Calculated properties

Compound, Case, Theory, Remark, Result
bare (110)-oriented molybdenum surface, "Br atom (bonded to Hf, and to 3 Mo of the surface; one of 2 alike) of intact adsorbed HfBr4, areal coverage of 0.89 per square nanometer", RPBE ΔSCF on r2SCAN+rVV10 geometries, "not checked against measurements; partly dissociated, with a bond stretched by over 18%", "core-level Br 3d5/2 binding-energy shift (relative to Br bonded to Hf in gaseous HfBr4, after adding the adsorbate-free surface's work function) -1.66 eV"
a-SiO₂ with CH₃ bonded to surface Si at 4.1 groups/nm², "C atom (bonded to 2 N, and to Si of the surface) of intact adsorbed 1,3-dimethylimidazol-2-ylidene, areal coverage of 0.69 per square nanometer", r2SCAN on r2SCAN+rVV10 geometries, "one small patch, and a learned potential made the glass", "Bader charge of C (ground state) 0.62 e; Bader charge of C (with the core hole, counting its charge) -0.22 e; adsorbate's gain of Bader electrons with the core hole (which overstates the charge transfer) 0.19"
gas-phase dissociative electron attachment e⁻ + P(vinyl)2 → P(vinyl)⁻ (rearranged) + C2H3, -, ωB97M-V//ωB97X-D3(BJ), not checked against measurements, thermochemical threshold energy at 0 K 2.49 eV
"oxygen-deficient tetragonal Hf₀.₅Zr₀.₅O₂ (P42/nmc), 3.12% of O sites vacant with no charge compensation", "film constrained in plane to the (111) net of the polar phase, biaxially strained by -2%, own lowest-energy orientation, alloy modeled by one Hf₁₆Zr₁₆O₆₂ SQS", DFT-LDA, not checked against measurements, shortest edge of the pseudocubic cell 4.995 Å; middle edge of the pseudocubic cell 4.996 Å; longest edge of the pseudocubic cell 5.106 Å